Computed values

- CuIn$_{4}$Sb [C2/m]: GGA-PBEsol computed band gap 0.00 eV